HSE06 predicts that MnPd₁₄Au (space group P4/mmm, no. 123) has a density of electronic states g(E) within roughly 0.4 eV on either side of the Fermi level of 0.567 states/eV per atom, an electron spin polarization in an energy window around E_F of -61.86 % and a highest spin moment of any atom of 4.473 μB. LDA predicts that ScAl₂P₃ (space group P6̄m2, no. 187) has a density of electronic states g(E) within roughly 0.4 eV on either side of the Fermi level of 0.253 states/eV per atom. optB88-vdW gives La₆Rh₁₁PtGa₃As₉ (space group C222, no. 21) a density of electronic states g(E) within roughly 0.4 eV on either side of the Fermi level of 0.681 states/eV per atom. r²SCAN+D3(BJ)-ATM predicts that Ge on the Al site (Ge(Al)) in V₆MoAl (space group Pm3̄, no. 200) (1 in 4) has a density of electronic states g(E) within roughly 0.4 eV on either side of the Fermi level of 0.952 states/eV per atom. vdW-DF2 gives a neutral vacancy on the La sublattice (V(La)) in La₃RhAl₃Ge₂ (space group P31m, no. 157) (27-atom cell) a density of electronic states g(E) within roughly 0.4 eV on either side of the Fermi level of 0.448 states/eV per atom. PBEsol predicts that a neutral vacancy on the Pt sublattice (V(Pt)) in Zr₂PtNiGe₄ (space group Pm, no. 6) (32-atom cell) (remark: doubtful: the cell, or its vacuum, may be too small for this result) has a density of electronic states g(E) within roughly 0.4 eV on either side of the Fermi level of 0.569 states/eV per atom. HSE06 predicts that neutral Rh on the Au site (Rh(Au)) (5-fold site) in La₂RhAu₃Zn₄ (space group P4̄m2, no. 115) (30-atom cell) has a density of electronic states g(E) within roughly 0.4 eV on either side of the Fermi level of 0.467 states/eV per atom. r²SCAN predicts that a neutral interstitial O atom (Oᵢ) in ZrPd₉Sb₂ (space group P4/mmm, no. 123) (24-atom cell) has a density of electronic states g(E) within roughly 0.4 eV on either side of the Fermi level of 0.409 states/eV per atom. r²SCAN+D3(BJ)+SOC predicts that a neutral vacancy on the W sublattice (v(W)) in VWIr₂ (space group P4/mmm, no. 123) (32-atom cell) has a density of electronic states g(E) within roughly 0.4 eV on either side of the Fermi level of 0.838 states/eV per atom. PBEsol predicts that Hg substituting for Au (next to 2 Au, 3 In and 4 Sb) in Au4In3Sb (space group Pmm2) (25% Hg) has a density of electronic states g(E) within roughly 0.4 eV on either side of the Fermi level of 0.360 states/eV per atom. GAM predicts that neutral Nb on the Ta site (Nb(Ta)) in Ta₂Nb₃C₄ (space group C2/m, no. 12) (27-atom cell) has a density of electronic states g(E) within roughly 0.4 eV on either side of the Fermi level of 0.335 states/eV per atom. r²SCAN+D3(BJ)-ATM gives In on the Sn site (In(Sn)) in Mg₉GaSn₂ (space group P4/mmm, no. 123) (1 in 8) a density of electronic states g(E) within roughly 0.4 eV on either side of the Fermi level of 0.357 states/eV per atom. rVV10 gives a neutral vacancy on the Mo sublattice (V(Mo)) (next to 3 Se and 3 Te) in TaMoSe₂Te₂ (space group P3m1, no. 156) (36-atom cell) a density of electronic states g(E) within roughly 0.4 eV on either side of the Fermi level of 0.701 states/eV per atom and an electron spin polarization in an energy window around E_F of -0.60 %. PBEsol gives Cr substituting for Ge in Y5Ge3 (space group P63/mcm) (1 in 12) a density of electronic states g(E) within roughly 0.4 eV on either side of the Fermi level of 0.751 states/eV per atom, an electron spin polarization in an energy window around E_F of -7.70 % and a highest spin moment of any atom of 3.176 μB. HSE06 predicts that La on the Ti site (La(Ti)) (14-fold site) in Ti₂Ni (space group Fd3̄m, no. 227) (1 in 16) has a density of electronic states g(E) within roughly 0.4 eV on either side of the Fermi level of 0.844 states/eV per atom. HSE06 predicts that Ca₂MgPd₃Sb₄ (space group P4̄m2, no. 115) has a density of electronic states g(E) within roughly 0.4 eV on either side of the Fermi level of 0.294 states/eV per atom.